Calculated properties

## orthorhombic N3 Ta2 Zr1 [Ima2]
PBEsol results
density of electronic states g(E) within roughly 0.4 eV on either side of the Fermi level: 0.251 states/eV per atom
Voigt–Reuss–Hill shear modulus: 169.7 GPa
aggregate Young's modulus Y (VRH): 425.0 GPa
polycrystalline Poisson's ratio ν (Hill average): 0.253
polycrystalline P-wave velocity: 6.634 km/s
transverse acoustic velocity vT in polycrystalline form: 3.817 km/s

## cubic Mg4 Sc1 Sr1 [F-43m]
PBEsol results
polycrystalline Poisson's ratio ν (Hill average): 0.272
polycrystalline P-wave velocity: 5.026 km/s
transverse acoustic velocity vT in polycrystalline form: 2.813 km/s
Debye temperature from elastic constants: 313.4 K

## cubic In12 Mn1 [Im-3]
HSE06 results
calculated band gap: 0.0 eV

## orthorhombic H1 Li1 Te1 [Ama2]
LDA results
static dielectric constant: 6